{"compound": "thermal ALD of ScSi on Sc/Si-terminated ScSi(010) (axes c < a < b) from ScI3, then SiH3N(CH3)2", "system": "doses: 10 Pa for 2 s then 100 Pa for 10 s, with 5 s purges", "method": "a mean-field microkinetic model on r²SCAN+rVV10//rev-vdW-DF2 (worse than guessing on published processes)", "remark": "this model missed its lab check; the model has no silicide that is richer in Si; no growth of ScSi; that may be false, as this functional puts deposition too far uphill", "net growth per cycle (GPC) of Sc at 100 °C [atoms/nm²]": 0.00, "net growth per cycle (GPC) of Sc at 200 °C [atoms/nm²]": 0.00, "net growth per cycle (GPC) of Sc at 300 °C [atoms/nm²]": 0.00}